Computed values

Ta2VBi in P4/nmm by r2SCAN+rVV10 -> energy of formation 0.09 eV per atom
B3C2N3 in R-3c by r2SCAN+rVV10 -> energy of formation -0.98 eV per atom
MgFe3AlZrO9 in P3c1 by DFT (r2SCAN) -> energy of formation -2.44 eV per atom
Co2In2Si3 in P-3m1 by DFT (r2SCAN) -> energy of formation -0.27 eV per atom
Sc2Co2Pd2CdIn in P4mm by DFT (r2SCAN) -> energy of formation -0.48 eV per atom
Y4B3 in Cmcm by DFT (r2SCAN) -> energy of formation -0.36 eV per atom
MnPdGe2 in Cmc2_1 by DFT (r2SCAN) -> energy of formation -0.25 eV per atom
Y3RuO7 in C2221 by DFT (r2SCAN) -> energy of formation -3.05 eV per atom
HfMnZn2 in P-6m2 by DFT (r2SCAN) -> energy of formation -0.23 eV per atom
Cu2HfO4 in Imma by DFT (r2SCAN) -> energy of formation -1.86 eV per atom
Sc3Si4Bi3 in P2_1/c by r2SCAN+rVV10 -> energy of formation -0.47 eV per atom
Mn3InAl5 in Amm2 by DFT (r2SCAN) -> energy of formation -0.20 eV per atom
ScSbS3 in P2_1/m by r2SCAN+rVV10 -> energy of formation -1.23 eV per atom
CaAg2Si in Cmcm by DFT (r2SCAN) -> energy of formation -0.23 eV per atom
ZnIr2W2O10 in P4_2/mnm by B3LYP -> energy of formation -1.67 eV per atom
W2RuC in P6_3/mmc by DFT (r2SCAN) -> energy of formation -0.02 eV per atom
BiPtRhIrO6 in Cccm by DFT (r2SCAN) -> energy of formation -0.93 eV per atom
ScTiFeCo3GaAl in R3m by DFT (r2SCAN) -> energy of formation -0.39 eV per atom
Ca2CuSnGeAs in P2_1/m by DFT (r2SCAN) -> energy of formation -0.63 eV per atom
MgZrSnO4 in I4/mmm by r2SCAN+rVV10 -> energy of formation -2.73 eV per atom
GeIrF8 in P3121 by r2SCAN+rVV10 -> energy of formation -2.08 eV per atom
Ag2RhSiSe5 in C2/m by HSE06+D3 -> energy of formation -0.40 eV per atom
TiVSi4 in F222 by DFT (r2SCAN) -> energy of formation -0.48 eV per atom
Rh2SiSe5 in P2/m by DFT (r2SCAN) -> energy of formation -0.57 eV per atom